- tetragonal Ru2Ba3O7 [I4/mmm]: DFT (PBEsol) (remark: doubtful) elastic stiffness constant C44 52.95 GPa, Poisson's ratio (Hill) 0.319
- hexagonal Sc2TeSe (11-20) [P-6m2], 5.8 Å thick film: WC (remark: doubtful: it includes the strain energy of another functional's geometry) surface formation energy 0.97 J/m^2
- cubic AlCo2Mn [Fm-3m], substitutional Ni impurity at the Mn site, 1 of 8 replaced: DFT (r2SCAN) substitution energy 0.62 eV
- orthorhombic TaW2Nb [Immm]: SCAN+rVV10 atomic volume 16.4 Å3/atom
- CaRhSb2 [P4/nmm], (100) surface, 6.5 Å film: hybrid DFT (HSE06) theoretical electronic band gap 0.00 eV
- tetragonal Zn5Hf4Mg (110) [P4/mmm], 9.1 Å thick film: hybrid DFT (HSE06) electronic density of states near the Fermi level (within about 0.2 eV) 0.521 states/eV per atom
- ScSrP, (100) surface slab, approximately 10 Å thick, indexed in the ordered unit cell, with Zr on the outermost Sc sites: DFT (PBEsol) electronic density of states near the Fermi level (within about 0.2 eV) 1.066 states/eV per atom
- Rb2OsF2Br4 [C2/m], Ta substituting for Os, 1 in 4: CAM-B3LYP theoretical occupied-unoccupied gap 4.220 eV, total spin moment per cell 7 μB, highest spin moment of any atom 1.715 μB
- MgTaRu2 [Fm-3m], (110) surface, 8.8 Å film: r2SCAN+rVV10 (remark: doubtful: it includes the strain energy of another functional's geometry) surface formation energy 2.68 J/m^2
- tetragonal AlMnGe [I4mm]: SevenNet-0 (machine-learned potential) elastic stiffness constant C44 70.05 GPa, Poisson's ratio (Hill) 0.353, longitudinal sound speed in the polycrystalline material 5.401 km s⁻¹, transverse elastic wave velocity in the polycrystal 2.574 km s⁻¹, Debye temperature from elastic wave velocities 362.6 K
- 8H-ZnS, substitutional Bi impurity at the S site (site 1 of 4), 1 of 32 replaced: CAM-B3LYP theoretical occupied-unoccupied gap 0.000 eV
- ZrSnS4 [Cm]: rVV10 atomic volume 23.7 Å3/atom
- triclinic Al3Ga5As8 [P1], neutral Ga monovacancy (site 4 of 5), 32-atom cell, μi = μi(pure element): DFT (PBEsol) (remark: doubtful) formation enthalpy 3.23 eV
- rhombohedral BiCsSTe [R3m]: hybrid DFT (HSE06) electron effective mass m* 0.19 mₑ
- monoclinic Ge8SSe7 [Pm], substitutional As impurity at the Se site (site 3 of 5), 1 of 14 replaced: vdW-DF3-opt2 substitution energy 1.26 eV
- Zn2SSe [Pm], neutral Zn vacancy (site 2 of 6), 24-atom cell: hybrid DFT (HSE06) (remark: doubtful: the run may have ended in a false, metastable or unconverged electronic or spin state) theoretical largest gap near EF 2.771 eV, theoretical occupied-unoccupied gap 0.000 eV